| formula | system | theory | remark | result |
|---|---|---|---|---|
| gaseous Mo(CO)4(PH3) | name: tetracarbonyl(phosphine)molybdenum | binary-encounter-Bethe (BEB) theory on G0W0 levels//ωB97X-D3(BJ) | not checked against measurements | electron collisional ionisation rate coefficient in a Maxwellian plasma with kT_e = 2 eV 1.3e-15 m³/s; electron collisional ionisation rate coefficient in a Maxwellian plasma with kT_e = 3 eV 7.4e-15 m³/s; electron collisional ionisation rate coefficient in a Maxwellian plasma with kT_e = 5 eV 3.7e-14 m³/s; electron collisional ionisation rate coefficient in a Maxwellian plasma with kT_e = 10 eV 1.7e-13 m³/s |
| gaseous ZnH(NHtBu) | name: (tert-butylamido)hydridozinc | binary-encounter-Bethe (BEB) theory on G0W0 levels//ωB97X-D3(BJ) | not checked against measurements | electron collisional ionisation rate coefficient in a Maxwellian plasma with kT_e = 2 eV 4.9e-16 m³/s; electron collisional ionisation rate coefficient in a Maxwellian plasma with kT_e = 3 eV 3.6e-15 m³/s; electron collisional ionisation rate coefficient in a Maxwellian plasma with kT_e = 5 eV 2.3e-14 m³/s; electron collisional ionisation rate coefficient in a Maxwellian plasma with kT_e = 10 eV 1.2e-13 m³/s |
| gaseous Si(NCO)4 | name: tetrakis(isocyanato)silane | binary-encounter-Bethe (BEB) theory on G0W0 levels//ωB97X-D3(BJ) | not checked against measurements | electron collisional ionisation rate coefficient in a Maxwellian plasma with kT_e = 2 eV 1.7e-16 m³/s; electron collisional ionisation rate coefficient in a Maxwellian plasma with kT_e = 3 eV 1.9e-15 m³/s; electron collisional ionisation rate coefficient in a Maxwellian plasma with kT_e = 5 eV 1.6e-14 m³/s; electron collisional ionisation rate coefficient in a Maxwellian plasma with kT_e = 10 eV 1e-13 m³/s |
| gaseous CrO2(NH2)2 | name: diamidodioxochromium | binary-encounter-Bethe (BEB) theory on G0W0 levels//ωB97X-D3(BJ) | not checked against measurements; a structure keeps a stray imaginary mode | electron collisional ionisation rate coefficient in a Maxwellian plasma with kT_e = 2 eV 2.4e-16 m³/s; electron collisional ionisation rate coefficient in a Maxwellian plasma with kT_e = 3 eV 2.1e-15 m³/s; electron collisional ionisation rate coefficient in a Maxwellian plasma with kT_e = 5 eV 1.4e-14 m³/s; electron collisional ionisation rate coefficient in a Maxwellian plasma with kT_e = 10 eV 7.6e-14 m³/s |
| gaseous GeH3(SH) | name: (sulfanyl)germane | binary-encounter-Bethe (BEB) theory on G0W0 levels//ωB97X-D3(BJ) | not checked against measurements | electron collisional ionisation rate coefficient in a Maxwellian plasma with kT_e = 2 eV 2.9e-16 m³/s; electron collisional ionisation rate coefficient in a Maxwellian plasma with kT_e = 3 eV 2.4e-15 m³/s; electron collisional ionisation rate coefficient in a Maxwellian plasma with kT_e = 5 eV 1.5e-14 m³/s; electron collisional ionisation rate coefficient in a Maxwellian plasma with kT_e = 10 eV 7.3e-14 m³/s |
| gaseous Ir(C5Me5) | name: (pentamethylcyclopentadienyl)iridium | binary-encounter-Bethe (BEB) theory on G0W0 levels//ωB97X-D3(BJ) | not checked against measurements; a ground state's spin is unsure | electron collisional ionisation rate coefficient in a Maxwellian plasma with kT_e = 2 eV 3.8e-15 m³/s; electron collisional ionisation rate coefficient in a Maxwellian plasma with kT_e = 3 eV 1.7e-14 m³/s; electron collisional ionisation rate coefficient in a Maxwellian plasma with kT_e = 5 eV 7.6e-14 m³/s; electron collisional ionisation rate coefficient in a Maxwellian plasma with kT_e = 10 eV 3.1e-13 m³/s |
| gaseous Zn(CH2SiMe3)Cl | name: chloro(trimethylsilylmethyl)zinc | binary-encounter-Bethe (BEB) theory on G0W0 levels//ωB97X-D3(BJ) | not checked against measurements | electron collisional ionisation rate coefficient in a Maxwellian plasma with kT_e = 2 eV 4.5e-16 m³/s; electron collisional ionisation rate coefficient in a Maxwellian plasma with kT_e = 3 eV 4.1e-15 m³/s; electron collisional ionisation rate coefficient in a Maxwellian plasma with kT_e = 5 eV 2.9e-14 m³/s; electron collisional ionisation rate coefficient in a Maxwellian plasma with kT_e = 10 eV 1.5e-13 m³/s |
| gaseous Sb(SH) | name: (sulfanyl)antimony | binary-encounter-Bethe (BEB) theory on G0W0 levels//ωB97X-D3(BJ) | not checked against measurements | electron collisional ionisation rate coefficient in a Maxwellian plasma with kT_e = 2 eV 8e-16 m³/s; electron collisional ionisation rate coefficient in a Maxwellian plasma with kT_e = 3 eV 4.8e-15 m³/s; electron collisional ionisation rate coefficient in a Maxwellian plasma with kT_e = 5 eV 2.4e-14 m³/s; electron collisional ionisation rate coefficient in a Maxwellian plasma with kT_e = 10 eV 9.4e-14 m³/s |
| gaseous Ti(SiH3)(NMe2)3 | name: tris(dimethylamido)(silyl)titanium | binary-encounter-Bethe (BEB) theory on G0W0 levels//ωB97X-D3(BJ) | not checked against measurements | electron collisional ionisation rate coefficient in a Maxwellian plasma with kT_e = 2 eV 1.5e-15 m³/s; electron collisional ionisation rate coefficient in a Maxwellian plasma with kT_e = 3 eV 1e-14 m³/s; electron collisional ionisation rate coefficient in a Maxwellian plasma with kT_e = 5 eV 5.7e-14 m³/s; electron collisional ionisation rate coefficient in a Maxwellian plasma with kT_e = 10 eV 2.7e-13 m³/s |
| gaseous Pd(allyl)F | name: (allyl)fluoropalladium | binary-encounter-Bethe (BEB) theory on G0W0 levels//ωB97X-D3(BJ) | not checked against measurements | electron collisional ionisation rate coefficient in a Maxwellian plasma with kT_e = 2 eV 3.9e-16 m³/s; electron collisional ionisation rate coefficient in a Maxwellian plasma with kT_e = 3 eV 3.1e-15 m³/s; electron collisional ionisation rate coefficient in a Maxwellian plasma with kT_e = 5 eV 2e-14 m³/s; electron collisional ionisation rate coefficient in a Maxwellian plasma with kT_e = 10 eV 1e-13 m³/s |
| gaseous SiMe2(NH2) | name: amidodimethylsilicon | binary-encounter-Bethe (BEB) theory on G0W0 levels//ωB97X-D3(BJ) | not checked against measurements | electron collisional ionisation rate coefficient in a Maxwellian plasma with kT_e = 2 eV 7e-16 m³/s; electron collisional ionisation rate coefficient in a Maxwellian plasma with kT_e = 3 eV 4e-15 m³/s; electron collisional ionisation rate coefficient in a Maxwellian plasma with kT_e = 5 eV 2.1e-14 m³/s; electron collisional ionisation rate coefficient in a Maxwellian plasma with kT_e = 10 eV 1e-13 m³/s |
| gaseous Al(allyl)3 | name: tris(allyl)aluminium | binary-encounter-Bethe (BEB) theory on G0W0 levels//ωB97X-D3(BJ) | not checked against measurements | electron collisional ionisation rate coefficient in a Maxwellian plasma with kT_e = 2 eV 1.1e-15 m³/s; electron collisional ionisation rate coefficient in a Maxwellian plasma with kT_e = 3 eV 7.4e-15 m³/s; electron collisional ionisation rate coefficient in a Maxwellian plasma with kT_e = 5 eV 4.3e-14 m³/s; electron collisional ionisation rate coefficient in a Maxwellian plasma with kT_e = 10 eV 2.1e-13 m³/s |
| gaseous Sn(NHMe)(NEtMe) | name: (ethylmethylamido)(methylamido)tin | binary-encounter-Bethe (BEB) theory on Hartree-Fock orbitals with an ωB97M-V threshold | not checked against measurements | electron collisional ionisation rate coefficient in a Maxwellian plasma with kT_e = 2 eV 9.8e-16 m³/s; electron collisional ionisation rate coefficient in a Maxwellian plasma with kT_e = 3 eV 6e-15 m³/s; electron collisional ionisation rate coefficient in a Maxwellian plasma with kT_e = 5 eV 3.2e-14 m³/s |
| gaseous YH2(OH) | name: dihydrido(hydroxo)yttrium | binary-encounter-Bethe (BEB) theory on G0W0 levels//ωB97X-D3(BJ) | not checked against measurements | electron collisional ionisation rate coefficient in a Maxwellian plasma with kT_e = 2 eV 5.1e-16 m³/s; electron collisional ionisation rate coefficient in a Maxwellian plasma with kT_e = 3 eV 3.4e-15 m³/s; electron collisional ionisation rate coefficient in a Maxwellian plasma with kT_e = 5 eV 1.8e-14 m³/s; electron collisional ionisation rate coefficient in a Maxwellian plasma with kT_e = 10 eV 7.3e-14 m³/s |
| gaseous ScI2(OH) | name: hydroxodiiodoscandium | binary-encounter-Bethe (BEB) theory on G0W0 levels//ωB97X-D3(BJ) | not checked against measurements | electron collisional ionisation rate coefficient in a Maxwellian plasma with kT_e = 2 eV 9.4e-16 m³/s; electron collisional ionisation rate coefficient in a Maxwellian plasma with kT_e = 3 eV 6.7e-15 m³/s; electron collisional ionisation rate coefficient in a Maxwellian plasma with kT_e = 5 eV 3.6e-14 m³/s; electron collisional ionisation rate coefficient in a Maxwellian plasma with kT_e = 10 eV 1.5e-13 m³/s |
| gaseous InH3(AsH3) | name: (arsine)trihydridoindium | binary-encounter-Bethe (BEB) theory on G0W0 levels//ωB97X-D3(BJ) | not checked against measurements | electron collisional ionisation rate coefficient in a Maxwellian plasma with kT_e = 2 eV 4e-16 m³/s; electron collisional ionisation rate coefficient in a Maxwellian plasma with kT_e = 3 eV 3.1e-15 m³/s; electron collisional ionisation rate coefficient in a Maxwellian plasma with kT_e = 5 eV 1.9e-14 m³/s; electron collisional ionisation rate coefficient in a Maxwellian plasma with kT_e = 10 eV 8.8e-14 m³/s |